Calculated properties

Task: estimate the WC result for Zn substituting for Cu in Sc3Cu (space group Pnma) (1 in 8) (remark: doubtful: it includes the strain energy of another functional's geometry).
Answer: substitutional energy -0.20 eV

Q: What does hybrid DFT (HSE06) give for the point defect V_S^× (site 1 of 3) in Cd3Hg3S5Te (space group Cm) (36-atom cell, from the pure elements) (remark: doubtful: it includes the strain energy of another functional's geometry)?
A: The ΔEf is 1.73 eV.

Q: What does DFT (r2SCAN) give for the point defect V_Al^× (site 1 of 2) in Al2HgSeTe3 (space group P1) (35-atom cell)?
A: The net spin magnetization integrated over the cell is 1 Bohr magnetons and the highest spin magnetic moment among all atomic sites is 0.330 Bohr magnetons.

Task: estimate the hybrid DFT (HSE06) result for PbSSeSr (space group R3m).
Answer: calculated VBM–CBM gap 2.30 eV

Q: What does WC give for Na3Ba3AsSb2 (space group P-62m)?
A: The hole effective mass (harmonic mean over directions) is 0.234 m₀.

Task: estimate the r2SCAN-L result for ordered Sr0.5Ca1.5Zn (101) (space group P4/mmm) (14.3 Å film) (remark: doubtful).
Answer: electronic density of states near the Fermi level (within about 0.2 eV) 1.028 states/eV per atom

Task: estimate the hybrid DFT (HSE06) result for the point defect Bi_Pb (site 1 of 3) in CdPb3Se6Sn2 (space group P1) (1 in 6).
Answer: calculated widest DOS gap near the Fermi level EF 0.476 eV and calculated energy of the lowest unoccupied state relative to the highest occupied state 0.000 eV

Task: estimate the hybrid DFT (HSE06) result for In substituting for Zn in ZnSiN2 (space group I-42d) (1 in 8).
Answer: calculated widest DOS gap near the Fermi level EF 4.006 eV and calculated energy of the lowest unoccupied state relative to the highest occupied state 0.000 eV